Simulation summary

| Crystal | Symmetry | Case | observed | Functional | Remark | Result |
|---|---|---|---|---|---|---|
| D019 Fe₃Ga | - | - | Fe3Ga (Fm-3m): ordered moment = 1.5 μB (for Fe, 298 K, site A) | hybrid DFT (HSE06) | - | density of electronic states g(E) within roughly 0.4 eV on either side of the Fermi level 0.391 states/eV per atom; electron spin polarization in an energy window around EF -44.33 %; maximum atom-resolved spin moment 2.866 μ_B |
| AgBiOSe | P4/nmm | (101) facet, d_slab = 11.0 Å | - | N12 | - | ionisation energy 4.6 eV |
| TiGeO4 | I41md | neutral Ge vacancy, 48-atom cell | - | hybrid DFT (HSE06) | doubtful: the moment doesn't fit the electron count, so bands are partly filled on this k-mesh | theoretical maximum gap around the Fermi energy 1.564 eV; theoretical HOMO-LUMO gap 0.000 eV; M_tot per cell 3.75 μ_B; maximum atom-resolved spin moment 0.820 μ_B |
| Mg₅In₆Al | Immm | (001) facet, d_slab = 13.6 Å | - | hybrid DFT (HSE06) | doubtful: it includes the strain energy of another functional's geometry | surface formation energy 0.6 J/m2 |
| AgCoCl₃ | - | neutral V_Cl (site 1 of 3) in a sheet, simulation box of 20 atoms | - | DFT (r2SCAN) | not the ground state; doubtful | electron affinity (EA) 5.1 eV |
| Mn3Fe3Ge2 | P-6m2 | As substituting for Ge (site 1 of 2), 1 in 6 | - | DFT (r2SCAN) | - | cell length a 5.356 angstrom; c-axis lattice parameter 4.284 angstrom; mean dopant–neighbour distance over the 12 closest atoms 2.700 angstrom; volume change per atom 1.942 % |
| V₂Mn₃Ru₃ | R3m | - | - | r2SCAN+rVV10 | doubtful | density of electronic states g(E) within roughly 0.4 eV on either side of the Fermi level 0.840 states/eV per atom; electron spin polarization in an energy window around EF 8.15 %; maximum atom-resolved spin moment 3.749 μ_B |
| URhSn | P-62m | neutral V_Sn, relative to the pure elements, supercell of 27 atoms | - | DFT (r2SCAN) | doubtful: it includes the strain energy of another functional's geometry | E_f 2.6 eV |
| BaB₆ | Pm-3m | (311) facet, d_slab = 5.1 Å | - | DFT (r2SCAN) | - | surface formation energy 2.1 J/m2 |
| Cr₄TiSe₈ | P-3m1 | As_Se (4-fold site), 1 out of 16 | - | DFT (PBEsol) | - | density of electronic states g(E) within roughly 0.4 eV on either side of the Fermi level 0.471 states/eV per atom; electron spin polarization in an energy window around EF 40.04 %; M_tot per cell 20.36 μ_B; maximum atom-resolved spin moment 2.659 μ_B |
| SnPtSe₄ | C2/m | 2D form, 3 monolayers | - | optB88-vdW | - | mh* (harmonic average over directions) 0.407 m_0 |
| Fe₆GaGe | P4/mmm | Pb_Ge, 1 out of 4 | - | TASK | - | density of electronic states g(E) within roughly 0.4 eV on either side of the Fermi level 0.543 states/eV per atom; electron spin polarization in an energy window around EF -38.34 %; M_tot per cell 64.35 μ_B; maximum atom-resolved spin moment 2.799 μ_B |
| La₂Rh₂Au | P4/mbm | - | - | DFT (PBEsol) | - | elastic constant C33 138.4 GPa; elastic constant C44 19.65 GPa; polycrystalline Poisson's ratio ν (Hill average) 0.393; vL (polycrystal) 3.582 km s⁻¹; S-wave velocity of the polycrystalline material 1.507 km s⁻¹; Debye temperature from elastic constants 182.6 K |
| MgLa₂Zn₄In₃ | C222 | Hg_In (4-fold site), 1 out of 9 | - | hybrid DFT (HSE06) | - | density of electronic states g(E) within roughly 0.4 eV on either side of the Fermi level 0.343 states/eV per atom |
| PtAg3 | - | (11-20) film, about 8 Å thick ({110} on the underlying cubic axes), with Au for the outermost Ag | - | hybrid DFT (HSE06) | - | theoretical VBM–CBM gap 0.0 eV |
| Ni₂ZrGe₂ | P4/nmm | - | - | DFT (r2SCAN) | - | E_form -0.6 eV per atom |